Heusler ScPd2Sn was studied in r2SCAN, where its electrons per atom (filled shells, Sc 3d) equals 1.8, its band centre from the Fermi level (filled shells, Sc 3d) equals -2.63 eV, its electrons per atom (filled shells, Pd 4d) equals 9.3, its band centre from the Fermi level (filled shells, Pd 4d) equals -3.50 eV, its electrons per atom (filled shells, Sn 5s) equals 1.3 and its band centre from the Fermi level (filled shells, Sn 5s) equals -8.22 eV.